Relaxed structures from a DFT study of Ge on In's site at the In core of the perfect 60° dislocation in InP (F-43m)

They can include metastable forms and reference structures, such as a clean host or a free molecule. Learned potentials proposed many of the starting structures, and made any amorphous part.

The defect in the dipole's cell (GeIn287P288, charge -1), relaxed in r2SCAN:
576
Lattice="19.6787 -20.5315 -0.9592 23.5939 20.5315 0.4259 0 0 16.707" pbc="T T T"
P 25.79 -0.462 -0.318
P 23.935 -3.844 -0.061
In 19.05 -2.976 -0.068
P 16.709 -3.885 0.037
In 26.349 -2.983 -0.048
P 21.712 -7.255 0.122
P 29.092 -7.183 0.137
In 24.118 -6.403 0.09
P 31.583 -3.566 0.092
P 21.524 -17.529 0.202
In 23.98 -16.656 0.198
P 24.141 -14.089 0.219
In 26.587 -13.254 0.226
P 26.645 -10.667 0.189
In 21.779 -9.814 0.197
In 29.08 -9.795 0.215
In 16.904 -6.424 0.205
In 31.522 -6.215 0.189
P 11.42 -0.636 0.237
In 16.827 -16.676 0.26
P 16.954 -14.125 0.332
In 19.347 -13.239 0.259
P 19.38 -10.684 0.258
In 14.617 -9.861 0.396
P 14.549 -7.33 0.406
In 12.061 -3.089 0.45
In 34.207 -2.878 0.408
P 12.24 -10.733 0.537
In 9.825 -6.623 0.641
P 42.161 -0.465 0.559
In 37.57 0.442 0.583
P 35.11 -0.382 0.705
P 7.411 -7.34 0.767
P 9.803 -4.134 0.798
P 38.028 2.964 0.754
In 5.357 -2.935 0.928
In 35.846 7.279 0.892
In 33.426 3.994 0.977
P 33.443 6.512 1.032
P 6.041 -0.448 1.135
In 1.333 0.469 1.093
In 31.017 10.672 1.113
In 8.574 0.383 1.161
P 9.215 2.899 1.191
In 28.65 7.363 1.206
P 28.612 9.887 1.221
P 31.111 3.07 1.269
In 11.796 3.61 1.278
P 11.774 6.258 1.255
P 26.31 6.407 1.33
In 14.188 7.215 1.323
P 14.207 9.832 1.257
P 21.484 9.814 1.347
In 16.644 10.677 1.322
In 23.883 10.692 1.319
P 16.726 13.261 1.315
P 23.949 13.251 1.345
In 26.342 14.156 1.301
P 16.857 2.957 1.448
In 26.473 3.854 1.419
P 19.113 6.393 1.389
In 21.52 7.25 1.386
In 19.173 14.095 1.359
P 19.409 16.656 1.415
P 26.542 16.706 1.39
In 21.866 17.549 1.427
P 14.921 -0.556 1.468
P 24.114 2.96 1.495
In 19.266 3.825 1.484
In 17.262 0.404 1.634
P 22.151 -0.466 1.722
P 29.437 -0.405 1.738
In 24.517 0.423 1.718
P 20.278 -3.853 2.04
In 22.662 -2.991 2.002
P 27.675 -3.803 2.073
In 15.5 -3.007 2.107
In 30.114 -2.874 2.111
P 25.372 -7.245 2.19
In 20.483 -6.405 2.204
In 27.794 -6.374 2.209
P 17.949 -17.568 2.341
In 20.365 -16.658 2.299
P 20.527 -14.1 2.341
In 22.943 -13.232 2.309
P 22.992 -10.667 2.287
P 30.278 -10.719 2.317
In 18.18 -9.833 2.35
In 25.413 -9.816 2.271
P 18.105 -7.285 2.292
P 32.727 -7.154 2.305
In 15.786 -13.262 2.432
In 35.201 -6.386 2.44
P 15.799 -10.718 2.471
In 13.361 -6.486 2.508
P 13.221 -3.965 2.517
P 35.404 -3.813 2.481
In 37.92 -2.99 2.546
In 11.048 -9.918 2.64
Ge 34.088 0.648 2.616
In 31.462 0.85 2.602
P 11.016 -7.409 2.71
P 38.628 -0.496 2.666
In 41.059 0.431 2.663
In 6.286 -6.447 2.874
In 8.775 -3.179 2.915
In 36.936 3.866 2.862
P 6.373 -3.91 2.997
P 34.562 2.973 2.994
P 36.993 6.401 2.961
In 32.245 7.359 3.118
P 2.452 -0.424 3.184
In 4.921 0.463 3.22
P 5.483 2.994 3.245
P 32.221 9.876 3.184
P 9.526 -0.736 3.281
In 7.993 3.798 3.275
In 29.929 4.097 3.281
P 8.107 6.384 3.279
P 29.84 6.604 3.291
In 10.571 7.192 3.331
In 27.442 10.729 3.325
In 13.003 10.755 3.331
In 13.557 0.258 3.432
P 13.139 2.842 3.39
P 15.451 6.373 3.428
In 25.119 7.273 3.419
P 17.86 9.816 3.42
P 25.066 9.827 3.4
In 20.282 10.668 3.436
P 20.363 13.234 3.447
P 27.478 13.268 3.377
In 22.78 14.114 3.442
P 27.675 2.972 3.494
In 15.555 3.785 3.505
P 22.736 6.394 3.476
In 17.875 7.238 3.468
P 23.011 16.672 3.511
In 25.431 17.594 3.491
P 20.517 2.968 3.591
In 22.903 3.836 3.57
P 18.541 -0.457 3.765
P 25.725 -0.479 3.835
In 20.917 0.423 3.782
In 28.075 0.418 3.758
P 23.926 -3.853 4.116
In 19.051 -2.976 4.109
In 26.338 -2.988 4.126
P 16.71 -3.884 4.214
P 21.707 -7.26 4.298
P 29.091 -7.181 4.313
In 24.113 -6.41 4.266
P 31.571 -3.544 4.257
P 21.522 -17.532 4.383
In 16.808 -16.683 4.437
In 23.979 -16.658 4.377
P 24.141 -14.09 4.397
In 26.587 -13.254 4.404
In 19.341 -13.243 4.434
P 19.375 -10.688 4.434
P 26.645 -10.667 4.366
In 21.774 -9.819 4.373
In 29.079 -9.792 4.392
In 16.906 -6.423 4.381
In 31.515 -6.194 4.366
P 11.421 -0.634 4.414
P 16.947 -14.131 4.509
In 34.192 -2.809 4.51
In 14.621 -9.857 4.571
P 14.551 -7.327 4.582
In 12.062 -3.088 4.627
P 34.966 -0.305 4.605
P 12.244 -10.724 4.709
In 37.455 0.439 4.71
In 9.826 -6.622 4.817
P 42.155 -0.468 4.755
P 7.412 -7.337 4.944
P 38.009 2.949 4.94
P 9.803 -4.133 4.975
In 5.359 -2.935 5.106
In 33.433 4.007 5.125
In 35.852 7.289 5.063
P 33.45 6.528 5.166
P 6.044 -0.449 5.314
In 8.577 0.384 5.339
In 1.328 0.466 5.28
In 31.016 10.676 5.29
In 31.389 0.831 5.445
P 9.217 2.899 5.368
P 31.031 3.347 5.41
P 11.775 6.259 5.432
In 28.648 7.371 5.403
P 14.208 9.833 5.434
P 28.611 9.895 5.408
In 11.798 3.611 5.455
P 26.31 6.411 5.505
In 14.19 7.217 5.5
P 21.486 9.813 5.525
In 16.644 10.683 5.503
In 23.886 10.69 5.495
P 23.951 13.249 5.523
P 16.725 13.267 5.495
In 19.173 14.097 5.537
In 26.344 14.154 5.479
P 14.922 -0.556 5.645
P 16.858 2.957 5.625
In 26.469 3.858 5.555
P 19.115 6.392 5.567
In 21.523 7.25 5.561
P 19.403 16.658 5.597
P 26.544 16.704 5.568
In 21.86 17.547 5.606
P 24.114 2.961 5.67
In 19.267 3.825 5.661
In 17.264 0.404 5.811
P 22.159 -0.461 5.907
P 29.259 -0.401 5.935
In 24.528 0.425 5.904
P 20.279 -3.851 6.218
P 27.678 -3.799 6.245
In 22.662 -2.988 6.179
In 15.501 -3.007 6.284
In 30.11 -2.828 6.278
In 25.412 -9.816 6.447
P 25.372 -7.245 6.366
In 20.486 -6.402 6.381
In 27.793 -6.369 6.383
P 17.934 -17.574 6.516
In 20.352 -16.662 6.474
P 20.521 -14.103 6.516
In 22.938 -13.233 6.485
P 22.99 -10.668 6.463
P 30.28 -10.715 6.493
In 18.185 -9.828 6.527
P 18.107 -7.28 6.47
P 32.728 -7.143 6.474
In 15.794 -13.248 6.609
P 15.804 -10.707 6.648
In 35.193 -6.337 6.6
P 35.37 -3.748 6.624
In 13.362 -6.486 6.684
P 13.222 -3.964 6.693
In 37.897 -2.977 6.719
In 11.049 -9.919 6.815
P 38.531 -0.471 6.817
In 40.991 0.431 6.828
In 33.774 0.647 6.83
P 11.017 -7.41 6.886
In 36.912 3.894 7.034
In 6.288 -6.446 7.052
In 8.776 -3.178 7.092
P 37.004 6.427 7.134
P 6.375 -3.91 7.175
P 34.539 3.088 7.178
In 32.256 7.344 7.277
P 2.453 -0.429 7.364
In 4.922 0.461 7.399
P 5.483 2.992 7.423
P 32.224 9.866 7.354
P 9.528 -0.736 7.458
In 7.993 3.798 7.452
In 29.886 4.107 7.497
P 8.107 6.385 7.456
P 29.843 6.615 7.497
In 10.572 7.195 7.507
In 27.441 10.735 7.51
In 13.005 10.763 7.504
In 13.559 0.258 7.609
P 13.14 2.843 7.567
P 15.453 6.374 7.605
In 17.876 7.24 7.645
In 25.118 7.273 7.596
P 17.862 9.818 7.597
P 25.068 9.827 7.579
In 20.284 10.669 7.613
P 20.363 13.235 7.624
P 27.479 13.272 7.558
In 22.781 14.112 7.619
P 27.629 3.028 7.685
In 15.557 3.786 7.682
In 22.904 3.839 7.745
P 22.735 6.395 7.655
P 23.01 16.669 7.688
In 25.431 17.589 7.669
P 20.519 2.969 7.77
P 18.541 -0.456 7.943
P 25.753 -0.454 8.035
In 20.916 0.425 7.961
In 28.081 0.519 7.961
P 23.934 -3.843 8.292
In 19.052 -2.974 8.286
In 26.345 -2.97 8.292
In 24.117 -6.402 8.441
P 16.711 -3.882 8.391
P 31.569 -3.551 8.428
P 26.644 -10.668 8.542
In 21.777 -9.816 8.55
P 21.712 -7.256 8.475
P 29.09 -7.183 8.487
In 31.513 -6.2 8.536
P 21.515 -17.533 8.556
In 16.794 -16.686 8.609
In 23.974 -16.658 8.551
P 24.138 -14.09 8.573
In 26.585 -13.254 8.579
In 19.34 -13.243 8.61
P 19.378 -10.687 8.611
In 29.079 -9.794 8.567
In 16.907 -6.421 8.558
P 11.423 -0.634 8.592
P 16.947 -14.131 8.685
In 14.622 -9.854 8.748
In 34.192 -2.851 8.728
P 14.552 -7.323 8.759
In 12.063 -3.088 8.803
P 12.245 -10.72 8.887
P 42.126 -0.461 8.911
P 34.927 -0.363 8.894
In 37.407 0.438 8.905
In 9.828 -6.622 8.993
P 7.415 -7.341 9.12
P 37.992 2.951 9.107
P 9.805 -4.133 9.151
In 35.854 7.294 9.238
In 5.359 -2.938 9.284
In 33.456 4.049 9.278
In 1.308 0.467 9.446
P 33.441 6.559 9.357
P 6.046 -0.452 9.491
In 8.578 0.383 9.516
P 9.217 2.899 9.545
P 31.083 3.238 9.534
In 31.023 10.671 9.462
In 11.799 3.612 9.632
P 11.776 6.26 9.608
In 28.648 7.386 9.596
P 14.208 9.837 9.607
P 28.613 9.906 9.596
P 19.116 6.394 9.745
P 26.307 6.431 9.693
In 14.19 7.22 9.674
In 21.523 7.25 9.74
P 21.487 9.814 9.703
In 16.641 10.697 9.67
In 23.887 10.689 9.675
P 23.952 13.247 9.701
P 16.715 13.286 9.655
In 19.167 14.105 9.709
In 26.345 14.151 9.661
P 26.545 16.701 9.746
P 14.923 -0.555 9.823
P 16.86 2.958 9.803
In 19.269 3.827 9.84
In 26.442 3.883 9.762
P 19.393 16.667 9.764
In 21.853 17.549 9.778
P 24.101 2.963 9.857
In 17.265 0.405 9.989
P 22.156 -0.461 10.089
P 29.307 -0.414 10.086
In 24.522 0.428 10.086
In 31.41 0.867 10.319
P 20.282 -3.849 10.395
P 27.679 -3.796 10.42
In 22.665 -2.986 10.355
P 25.375 -7.24 10.542
In 15.501 -3.006 10.461
In 30.123 -2.88 10.461
In 20.35 -16.66 10.648
P 22.992 -10.666 10.64
In 25.414 -9.814 10.623
P 18.109 -7.277 10.646
P 32.727 -7.15 10.648
In 20.488 -6.4 10.557
In 27.797 -6.37 10.558
P 17.931 -17.571 10.689
P 20.522 -14.101 10.693
In 22.94 -13.232 10.661
P 30.278 -10.718 10.669
In 18.188 -9.825 10.704
In 15.8 -13.241 10.785
P 15.807 -10.702 10.824
In 35.198 -6.367 10.788
P 35.385 -3.788 10.824
In 13.362 -6.485 10.861
P 13.222 -3.964 10.87
In 37.902 -2.98 10.898
In 11.05 -9.918 10.993
P 38.537 -0.47 10.991
In 40.995 0.433 11.003
P 11.016 -7.409 11.064
In 34.033 0.662 11.107
In 6.29 -6.454 11.23
In 36.94 3.91 11.212
In 8.776 -3.181 11.269
P 37.01 6.44 11.313
P 6.376 -3.917 11.352
P 34.554 3.145 11.356
P 2.446 -0.425 11.528
In 32.261 7.358 11.469
P 32.221 9.874 11.538
P 9.526 -0.738 11.636
In 4.918 0.462 11.569
P 5.481 2.993 11.597
In 7.992 3.798 11.627
In 29.923 4.059 11.642
P 8.106 6.384 11.632
P 13.139 2.842 11.743
P 29.863 6.569 11.66
In 10.571 7.193 11.683
In 27.445 10.729 11.702
In 13.004 10.758 11.68
P 27.481 13.267 11.741
In 13.557 0.257 11.785
P 15.451 6.376 11.78
P 22.735 6.397 11.837
In 17.872 7.246 11.819
In 25.116 7.28 11.786
P 17.855 9.826 11.767
P 25.068 9.831 11.762
In 20.28 10.672 11.787
P 20.359 13.238 11.796
In 22.777 14.114 11.793
In 25.427 17.593 11.841
P 27.648 3.017 11.854
In 15.555 3.786 11.857
In 22.901 3.841 11.934
P 23.006 16.672 11.859
P 20.518 2.97 11.951
P 18.543 -0.455 12.122
In 20.918 0.426 12.143
In 28.09 0.505 12.146
P 25.767 -0.464 12.207
P 23.936 -3.842 12.469
In 19.052 -2.973 12.463
In 26.351 -2.982 12.477
In 24.119 -6.402 12.619
P 16.711 -3.882 12.568
P 31.578 -3.562 12.615
P 21.519 -17.531 12.729
In 23.977 -16.657 12.726
P 24.14 -14.089 12.749
P 26.644 -10.667 12.719
In 21.779 -9.814 12.727
In 29.08 -9.795 12.744
P 21.713 -7.254 12.652
P 29.091 -7.183 12.665
In 16.907 -6.421 12.735
In 31.519 -6.213 12.716
In 16.806 -16.682 12.789
In 26.586 -13.254 12.756
In 19.344 -13.241 12.788
P 19.38 -10.685 12.788
P 11.421 -0.636 12.768
P 16.95 -14.128 12.862
In 14.621 -9.854 12.925
P 14.552 -7.324 12.936
In 34.206 -2.878 12.915
In 12.062 -3.09 12.981
P 12.244 -10.721 13.065
P 42.143 -0.463 13.078
In 37.474 0.437 13.107
In 9.826 -6.626 13.172
P 35.005 -0.404 13.182
P 7.413 -7.349 13.302
P 9.803 -4.137 13.329
P 38.003 2.957 13.29
In 35.853 7.292 13.418
In 5.358 -2.936 13.457
In 33.451 4.041 13.478
P 33.441 6.552 13.544
In 1.32 0.469 13.618
P 6.042 -0.449 13.663
In 8.574 0.383 13.691
P 9.216 2.898 13.721
P 31.093 3.184 13.713
In 31.021 10.663 13.65
In 11.797 3.611 13.808
P 11.775 6.259 13.785
In 28.673 7.33 13.777
P 14.207 9.834 13.784
P 28.622 9.861 13.772
P 16.719 13.275 13.845
In 26.34 14.161 13.834
P 19.111 6.395 13.918
P 26.316 6.416 13.87
In 14.189 7.217 13.851
In 21.517 7.253 13.916
P 21.481 9.816 13.877
In 16.642 10.688 13.853
In 23.88 10.693 13.852
P 23.948 13.252 13.876
In 19.169 14.101 13.887
P 19.4 16.663 13.941
P 26.542 16.709 13.919
P 14.919 -0.558 13.999
P 16.855 2.957 13.979
P 24.121 2.961 14.033
In 19.263 3.828 14.016
In 26.472 3.869 13.951
In 21.859 17.549 13.955
In 17.259 0.404 14.164
P 22.173 -0.457 14.264
P 29.334 -0.419 14.267
In 24.546 0.427 14.27
In 22.666 -2.985 14.533
P 20.283 -3.847 14.571
P 27.683 -3.799 14.603
In 15.499 -3.009 14.638
In 30.128 -2.888 14.649
In 31.45 0.83 14.589
P 25.375 -7.241 14.72
In 20.488 -6.398 14.734
In 27.799 -6.374 14.738
In 20.363 -16.657 14.825
In 22.943 -13.23 14.839
P 22.993 -10.665 14.817
P 30.279 -10.718 14.846
In 25.415 -9.814 14.801
P 18.11 -7.276 14.823
P 32.731 -7.154 14.829
P 17.946 -17.568 14.865
P 20.526 -14.099 14.871
In 18.189 -9.824 14.88
In 15.804 -13.239 14.962
P 15.808 -10.7 15.001
In 13.359 -6.49 15.039
In 35.2 -6.369 14.977
P 13.221 -3.968 15.048
P 35.393 -3.783 15.022
In 37.918 -2.988 15.079
In 11.046 -9.926 15.173
P 11.014 -7.416 15.243
P 38.598 -0.488 15.175
In 41.042 0.432 15.18
In 34.081 0.671 15.35
In 6.286 -6.448 15.404
In 8.775 -3.18 15.445
In 36.948 3.916 15.394
P 6.373 -3.911 15.527
P 37.013 6.443 15.492
P 34.562 3.157 15.551
P 2.451 -0.423 15.705
In 4.921 0.463 15.746
In 32.262 7.332 15.666
P 32.221 9.852 15.722
P 9.525 -0.737 15.811
P 5.482 2.994 15.773
In 7.992 3.798 15.804
P 8.106 6.384 15.809
P 29.878 6.505 15.849
P 13.138 2.841 15.92
In 29.97 3.978 15.881
In 10.571 7.192 15.86
P 17.858 9.816 15.946
P 25.065 9.827 15.933
In 27.439 10.734 15.855
In 13.006 10.753 15.859
P 27.477 13.271 15.907
In 13.556 0.257 15.962
P 27.666 2.987 16.041
In 15.553 3.785 16.035
P 15.45 6.374 15.958
P 22.731 6.395 16.007
In 17.873 7.239 15.997
In 25.114 7.273 15.957
In 20.28 10.67 15.966
P 20.361 13.236 15.974
In 22.778 14.116 15.971
P 23.01 16.673 16.037
In 25.43 17.596 16.019
P 20.518 2.97 16.122
In 22.903 3.839 16.104
P 18.538 -0.458 16.293
In 20.911 0.424 16.309
In 28.137 0.475 16.361
